Computed values

formula & space group & case & functional & remark & result \\
\hline
tetragonal Ni6GeTe2 (100) surface & I4mm & 5.5 Å slab & GGA-PBEsol & - & ⟨dNN⟩ 2.404 Å; distance between the top and bottom atomic planes of the slab 4.543 Å; shortest interatomic distance 2.289 Å \\
trigonal Pt2Al3 & P-3m1 & vanadium-on-Al substitution (11-fold site), 1-in-27 replacement & r²SCAN & doubtful & total spin moment ms of the cell 2.08 μ_B; highest spin moment of any atom 1.899 μ_B \\
MgZnO2 & Pna21 & (100) surface, 5.7 Å film & r²SCAN & - & ⟨dNN⟩ 1.880 Å; distance between the top and bottom atomic planes of the slab 3.729 Å; shortest interatomic distance 1.858 Å \\
SrSnGe & P3m1 & Bi substituting for Sn, 1 in 9 & HSE06 & doubtful: it includes the strain energy of another functional's geometry & substitution energy 0.8 eV \\
tetragonal Cr5P4 & I4/m & Mo-on-Cr substitution (12-fold site), 1-in-15 replacement & r2SCAN-L & - & density of states within about 0.4 eV of the Fermi energy 0.572 states/eV per atom \\
CdHfTiO5 & Cmc21 & - & GGA-PBEsol & - & formation energy -2.8 eV per atom \\
tetragonal V3Te2 & I4/mmm & neutral vanadium vacancy (9-fold site), supercell of 25 atoms & rVV10 & - & density of states within about 0.4 eV of the Fermi energy 0.851 states/eV per atom \\
HfTi2Al2 & - & (100) film, ~7 Å thick, indexed on the ordered crystal's axes, outermost Al replaced by In & HSE12s & - & calculated band gap 0.0 eV \\
monoclinic La5Nb2O12 & C2/m & - & r²SCAN & - & formation energy -3.6 eV per atom \\
tetragonal NbRu3Al2 & P4/mmm & neutral Nb vacancy, 24-atom cell, chemical potentials of the pure elements & GGA-PBEsol & doubtful & defect formation enthalpy ΔHf 4.2 eV \\
orthorhombic Ag2In & Cmcm & - & HSE06 & - & calculated band gap 0.0 eV \\
trigonal TiVMo2N4 & P3m1 & - & r2SCAN+SOC & doubtful: it includes the strain energy of another functional's geometry & formation energy -1.0 eV per atom \\
orthorhombic Ag7Cu3 (010) surface & Amm2 & 6.0 Å slab & r²SCAN & doubtful & density of states within about 0.2 eV of the Fermi energy 0.329 states/eV per atom \\
hexagonal Zr2AgZn6 & P6/mmm & - & r²SCAN & - & density of states within about 0.4 eV of the Fermi energy 0.505 states/eV per atom \\
HfZr3Se4H8 & R3m & - & GGA-PBEsol & - & elastic stiffness coefficient c44 51.80 GPa; highest Γ-point phonon frequency of the simulation cell 1396 1/cm; energy relative to the composition-weighted average of HfSeH2 and ZrSeH2 in their R3m forms -0.528 meV atom⁻¹; Poisson's ratio νH in the Hill approximation 0.232; longitudinal wave velocity of the polycrystalline aggregate 5.524 km/s; polycrystalline shear wave velocity 3.264 km/s \\
C15 LaRh2 & - & Pt-on-Rh substitution, 1-in-16 replacement & OFR2 & doubtful & density of states within about 0.4 eV of the Fermi energy 0.623 states/eV per atom \\
orthorhombic Li2H6SO3 & Amm2 & - & rev-vdW-DF2 & - & electron band mass 0.44 m₀ \\
BaSr2CaTe4 & P2/m & Bi substituting for Te (next to 2 Ba, 1 Ca and 3 Sr), 1 in 16 & PET-OMat-S (machine-learned potential) & - & substitution energy 2.5 eV \\
Hf2Co2Au & P4/mbm & (100) surface, 10.4 Å film & LDA & - & density of states within about 0.2 eV of the Fermi energy 1.015 states/eV per atom \\
TiRu3O8 & P2/m & neutral O vacancy (site 2 of 4), 48-atom cell & HSE06 & - & density of states within about 0.4 eV of the Fermi energy 0.242 states/eV per atom \\
triclinic In2Al2AsSb3 & P1 & neutral As self-interstitial, supercell of 32 atoms & vdW-DF2 & - & total spin moment ms of the cell 1 μ_B; highest spin moment of any atom 0.190 μ_B \\
orthorhombic LaSO (110) surface & Cmce & 10.7 Å slab & GGA-PBEsol & - & calculated direct band gap 1.845 eV \\
hexagonal SrTiSn3 (11-20) surface & P63/mmc & 6.9 Å slab & r²SCAN & - & surface energy per unit area 1.0 J/m² \\
tetragonal Co2NiCuAl4 & P4/mmm & neutral Co vacancy, supercell of 32 atoms & r²SCAN & - & average outward breathing displacement of the defect's nearest neighbours -0.033 Å; maximum atomic displacement in the host lattice 0.043 Å \\